r2SCAN predicts that tetragonal barium magnesium indium germanide (Ba2Mg3InGe4) [P-4m2] has an unscreened Drude ħω_p of 4.40 eV, a lowest of the three principal unscreened plasma energies of 0.78 eV, a lowest plasmon energy of 11.72 eV, a total solar absorptance of an opaque surface of 49 %, a visible light transmission (VLT) through a 10 nm film of 23 % and a hyperbolic bandwidth of 0.79 eV.
r2SCAN predicts that monoclinic intermetallic NbV2Al2 [C2/m] has an unscreened Drude ħω_p of 3.30 eV, a lowest of the three principal unscreened plasma energies of 2.43 eV, a lowest plasmon energy of 18.67 eV, a total solar absorptance of an opaque surface of 42 %, a visible light transmission (VLT) through a 10 nm film of 21 % and a hyperbolic bandwidth of 0.00 eV.
r2SCAN gives monoclinic strontium platinum germanide (Sr2PtGe) [P2_1/m] an unscreened Drude ħω_p of 1.99 eV, a lowest of the three principal unscreened plasma energies of 0.86 eV, a lowest plasmon energy of 11.16 eV, a total solar absorptance of an opaque surface of 56 %, a visible light transmission (VLT) through a 10 nm film of 46 % and a hyperbolic bandwidth of 0.00 eV.
r2SCAN predicts that Rh3In2Sn [P-3m1] has an unscreened Drude ħω_p of 5.38 eV, a lowest plasmon energy of 12.45 eV, a total solar absorptance of an opaque surface of 46 %, a visible light transmission (VLT) through a 10 nm film of 31 %, a hyperbolic bandwidth of 0.00 eV and an average imaginary part of the interband relative permittivity (800–2500 nm) of 16.
r2SCAN gives orthorhombic intermetallic Y3Zn8 [Immm] an unscreened Drude ħω_p of 5.18 eV, a lowest of the three principal unscreened plasma energies of 4.63 eV, a lowest plasmon energy of 12.97 eV, a localized surface plasmon resonance quality factor −ε1/ε2 at 633 nm of 1.0, a total solar absorptance of an opaque surface of 34 % and a visible light transmission (VLT) through a 10 nm film of 48 %.
r2SCAN gives ZrTi2ZnN [P4/mmm] an unscreened Drude ħω_p of 3.04 eV, a lowest of the three principal unscreened plasma energies of 2.96 eV, a lowest plasmon energy of 14.85 eV, a total solar absorptance of an opaque surface of 47 %, a visible light transmission (VLT) through a 10 nm film of 21 % and a hyperbolic bandwidth of 0.00 eV.
r2SCAN predicts that monoclinic nickel palladium nitride (Ni4PdN) [C2/c] has an unscreened Drude ħω_p of 2.44 eV, a lowest of the three principal unscreened plasma energies of 1.98 eV, a localized surface plasmon resonance quality factor −ε1/ε2 at 633 nm of 0.28, a total solar absorptance of an opaque surface of 37 %, a visible light transmission (VLT) through a 10 nm film of 24 % and a hyperbolic bandwidth of 0.00 eV.
r2SCAN gives trigonal Ti10GeSb6 [P-31m] an unscreened Drude ħω_p of 1.95 eV, a lowest of the three principal unscreened plasma energies of 1.73 eV, a lowest plasmon energy of 17.91 eV, a total solar absorptance of an opaque surface of 46 %, a visible light transmission (VLT) through a 10 nm film of 30 % and a hyperbolic bandwidth of 0.00 eV.